DFT results

- Rb2SrU2S7 [I4/mmm]: r2SCAN+rVV10 net magnetic moment μ 0.00 μ_B/atom
- TiVSe4 [C2/m]: r2SCAN+rVV10 net magnetic moment μ 0.20 μ_B/atom
- CrF5 [P21]: r2SCAN+U+rVV10 net magnetic moment μ 0.00 μ_B/atom
- Na4CoPoO6 [P2/c]: r2SCAN+U net magnetic moment μ 0.25 μ_B/atom
- La3PdN [P2/m]: r2SCAN+rVV10 net magnetic moment μ 0.05 μ_B/atom
- Ag2MgCl6 [P21/c]: r2SCAN+rVV10 net magnetic moment μ 0.00 μ_B/atom
- FeAlAm3S7 [P63]: DFT-r2SCAN net magnetic moment μ 1.17 μ_B/atom
- RhPd6Ag [P4/mmm]: DFT-r2SCAN net magnetic moment μ 0.44 μ_B/atom
- AgCu2F6 [C2/m]: r2SCAN+U net magnetic moment μ 0.00 μ_B/atom
- BaCa2CoF8 [P2/m]: r2SCAN+U net magnetic moment μ 0.00 μ_B/atom
- Li3Cu4CoO8 [C2/m]: r2SCAN+U net magnetic moment μ 0.11 μ_B/atom
- KNaMnI4 [P21/m]: r2SCAN+U+rVV10 net magnetic moment μ 0.00 μ_B/atom